SOGGA gives RaAs₂O₆ (P3̄1m) (+0.8% [11̄00] uniaxial strain) (remark: doubtful) a hole effective mass (harmonic mean over directions) of 2.106 m0.
PBEsol+SOC predicts that InAl5P2As4 (P3m1) has a hole effective mass (harmonic mean over directions) of 0.239 m0.